Task: estimate the r²SCAN on HSE06 geometries result for Al_Ga–Ca_Ga in monoclinic Ga2O3 (charge 0, spin 1/2, on the Ga site with 6 O at a mean 2.00 Å and the Ga site with 6 O at a mean 2.00 Å, about C1 symmetry, nucleus: Al with 6 O at 1.88 to 1.96 Å, part of the defect, 1.96 Å from the atom with the most spin).
Answer: aluminum-27 nuclear quadrupole coupling eQV_zz/h 2.48 MHz and net spin within the atom's Voronoi cell -0.007 electrons

Task: estimate the r²SCAN+rVV10 result for the band of the C-C stretch of CH2 bonded to two C (mixed with the bend of CH bonded to two C and Ru; one mode per cell) at the reacting site after the step Ru(chd)(CO)3 → Ru(chd)(CO)2* + CO (chd = 1,3-cyclohexadiene) on hydroxylated α-Al2O3(0001), with 15.3 bridging OH per nm² (1.4 nm² cell) (remark: such values missed their lab check in r2SCAN+rVV10; the product may have lower forms).
Answer: band position (harmonic approximation) 890 cm-1

Task: estimate the TASK result for N_O near the a-Al2O3/a-InGa3Zn2O8 interface (0.2 angstroms inside the InGa3Zn2O8 (amorphous) from interface 1) (remark: one site in one model; a metastable level in HSE06; includes a wider rearrangement of the stack; the same calculation in HSE06 missed its lab check).
Answer: (+2/+1) charge transition level above the a-InGa3Zn2O8 VBM 1.41 eV

Task: estimate the PBEsol ΔSCF on r²SCAN geometries result for B_Si–Vac_O in zircon-type HfSiO4 (charge +1, atom: Hf with 7 O at 1.99 to 2.26 Å, 2.3 Å from the defect) (remark: such values missed their lab check, which had only other elements; the frozen core may make Hf's shifts 10 to 20% too large).
Answer: Hf 4f binding energy shift with respect to the pristine bulk 0.59 eV

Q: What does ωB97M-V/SMD//B3LYP-D4 give for the first intermediate in HF-induced Si–Ge bond rupture in water for a SiF3–Ge(GeH3)3 cluster representing SiGe (3 further explicit waters, etchant at 1 mol/L, associative path; at this point: adduct)?
A: The Wiberg bond index of the Si–Ge bond to the leaving group is 0.86, the IAO-derived charge of the silicon center is 1.74 e and the partial charge on the leaving germanium from intrinsic atomic orbital analysis is -0.23 e.

Q: What does transition-state theory on PBEsol give for a single F atom adsorbed on Rh(110) (remark: the same calculation in r2SCAN+rVV10 missed its lab check on barriers)?
A: The adatom hop rate per path along the easy diffusion direction at 25 °C is 1.5e+10 s⁻¹, the adatom hop rate per path along the easy diffusion direction at 100 °C is 5.2e+10 s⁻¹ and the adatom hop rate per path along the easy diffusion direction at 250 °C is 2.2e+11 s⁻¹.

Q: What does r²SCAN on HSE06 geometries give for Mg_Si–Si_C in 4H-SiC (P6_3mc, hexagonal) (4H polytype, charge +1, spin 1/2, on the hexagonal site of Si and the quasi-cubic site of C, about Cs symmetry, nucleus: Si with 3 Si at 2.30 to 2.47 Å, 2 C at 2.31 to 2.33 Å and 1 Mg at 2.46 Å, part of the defect and with the most spin) (remark: this charge is never the stable one; the isotropic part lacks core polarization)?
A: The A_iso(²⁹Si) is 30.9 MHz and the ²⁹Si anisotropic hyperfine parameter b (with A∥ = a + 2b) is -22.0 MHz.

Task: estimate the r2SCAN result for Re_Mo–Vac_Mo in 2H-MoS2 (P6_3/mmc, hexagonal) (2H structure, lattice parameters fixed at measured values, net charge -1) (remark: such values missed their lab check, which had only other elements).
Answer: initial-state contribution to the S 2p XPS binding-energy shift from the pristine crystal, averaged over 2 atoms 1.3 Å from the defect centre 1.06 eV, initial-state contribution to the S 2p XPS binding-energy shift from the pristine crystal, averaged over 2 atoms 2.8 Å from the defect centre -0.14 eV, initial-state ΔBE(Mo 3d) vs. defect-free crystal (single atom at r = 2.9 Å from defect center) -0.66 eV, initial-state contribution to the S 2p XPS binding-energy shift from the pristine crystal, averaged over 2 atoms 3.0 Å from the defect centre -1.27 eV, initial-state contribution to the S 2p XPS binding-energy shift from the pristine crystal, averaged over 2 atoms 3.6 Å from the defect centre -0.08 eV and initial-state contribution to the S 2p XPS binding-energy shift from the pristine crystal, averaged over 2 atoms 3.8 Å from the defect centre -1.21 eV